Q: What does HSE06 give for Cr on Hf's site in monoclinic HfO2 [P21/c] (charge -2, spin 2, about C1 symmetry, nucleus: O with 2 Hf at 1.97 to 2.08 Å and 1 Cr at 1.98 Å, 1.98 Å from the atom with the most spin)?
A: The ¹⁷O A-tensor eigenvalue of smallest magnitude is 0.51 MHz, the principal component of A(¹⁷O) with the second-largest magnitude is -0.62 MHz, the principal component of A(¹⁷O) with the largest absolute value is 1.85 MHz and the core-polarization contribution to the ¹⁷O isotropic hyperfine coupling constant is 0.19 MHz.

Q: What does HSE06 give for a native O interstitial in low quartz (silica) (charge -1, spin 1/2, about C1 symmetry, nucleus: O with 2 Si at 1.60 Å, 2.73 Å from the atom with the most spin)?
A: The ¹⁷O A-tensor eigenvalue of smallest magnitude is -4.92 MHz, the principal component of A(¹⁷O) with the second-largest magnitude is -4.97 MHz, the principal component of A(¹⁷O) with the largest absolute value is -10.2 MHz and the core-polarization contribution to the ¹⁷O isotropic hyperfine coupling constant is 1.11 MHz.

Q: What does HSE06 give for the Al vacancy adjacent to Mg replacing Al in alpha-alumina (charge -1, spin 1/2, about C1 symmetry, nucleus: O with 4 Al at 1.85 to 2.08 Å, 2.28 Å from the atom with the most spin) (remark: the ground state is unsure)?
A: The ¹⁷O A-tensor eigenvalue of smallest magnitude is -11.3 MHz, the principal component of A(¹⁷O) with the second-largest magnitude is -11.5 MHz, the principal component of A(¹⁷O) with the largest absolute value is -84.9 MHz and the core-polarization contribution to the ¹⁷O isotropic hyperfine coupling constant is 20.0 MHz.